Simulation summary

Ga2K2Sb2O7 (P-3), gap: G0W0 / G0W0 from r2SCAN / calculated least direct gap by G0W0, before the exciton 5.74 eV
P4O6 (P21/m), gap: G0W0 / G0W0 from r2SCAN / calculated least direct gap by G0W0, before the exciton 6.40 eV